Simulation summary

When Hf on Si's site in beta-Si3N4 (P63/m) is calculated with r2SCAN, the distance from the Hf atom to its nearest neighbour, N (charge 0) is 1.98 Å, the displacement of the Hf atom from the lattice site (charge 0) is 0.15 Å, the distance from the Hf atom to its nearest neighbour, N (charge -1) is 2.00 Å, the displacement of the Hf atom from the lattice site (charge -1) is 0.31 Å, the distance from the Hf atom to its nearest neighbour, N (charge -2) is 2.00 Å and the displacement of the Hf atom from the lattice site (charge -2) is 0.32 Å.

We ran HSE06 on Hf on the Al site in wurtzite aluminum nitride (P63mc) and found that its distance from the Hf atom to its nearest neighbour, N (charge +1) is 2.02 Å, its displacement of the Hf atom from the lattice site (charge +1) is 0.07 Å, its distance from the Hf atom to its nearest neighbour, N (charge 0) is 2.03 Å, its displacement of the Hf atom from the lattice site (charge 0) is 0.16 Å, its distance from the Hf atom to its nearest neighbour, N (charge -1) is 2.11 Å and its displacement of the Hf atom from the lattice site (charge -1) is 0.37 Å.